Simulation summary

HSE06+D3 gives TiSnSe<sub>3</sub> (Pnma) a volume of 22.8 Å³ per atom.
r2SCAN meta-GGA predicts that ZrAl<sub>2</sub>Ge (I-4m2) has a volume of 17.1 Å³ per atom.